DFT results

Q: What does PET-MAD-S 1.6+D3(BJ) (machine-learned potential) give for Ge3Si3N8 (space group P-6) (-1% uniaxial strain along [11-20])?
A: The elastic strain energy is 1.012 meV per atom and the uniaxial stress (+ tensile, − compressive) is -2.776 GPa.

Task: estimate the r2SCAN+rVV10 result for antiperovskite Ca3SnO (space group Pm-3m) (uniaxial strain ∥ [001]: +1.5%).
Answer: elastic strain energy 1.849 meV per atom and uniaxial stress (+ tensile, − compressive) 1.635 GPa

Task: estimate the CHGNet 0.3.0 (machine-learned potential) result for copper (space group Fm-3m) ((001) in-plane biaxial strain of -0.8%).
Answer: elastic strain energy 0.297 meV per atom and half-trace of the in-plane stress tensor (compression negative) -0.544 GPa

Task: estimate the PBEsol result for CsSr2AsCl2 (space group P-6m2) (shear strain of +1.5% between the [0001] and [1-100] directions).
Answer: elastic strain energy 0.268 meV per atom and τ 0.174 GPa

Task: estimate the PBE result for TiCoGe (space group P-62m) (+2.4% biaxial strain in the (11-20) plane, other dimensions held) (remark: doubtful).
Answer: elastic strain energy 18.46 meV per atom and half-trace of the in-plane stress tensor (compression negative) 8.413 GPa

Task: estimate the PET-MAD-S 1.6 (machine-learned potential) result for TaTi4C5 (space group R-3m) (+1.5% biaxial strain in the (0001) plane).
Answer: elastic strain energy 7.066 meV per atom and half-trace of the in-plane stress tensor (compression negative) 7.199 GPa

Task: estimate the PBE result for ordered Hf0.5Zr0.5O2 (space group Pc) (+1.5% (100) biaxial strain, out-of-plane dimension fixed) (remark: doubtful).
Answer: elastic strain energy 7.098 meV per atom

Task: estimate the revTPSS result for cubic barium fluoride (space group Fm-3m) ((110) in-plane biaxial strain of -3%).
Answer: elastic strain energy 14.10 meV per atom and half-trace of the in-plane stress tensor (compression negative) -3.162 GPa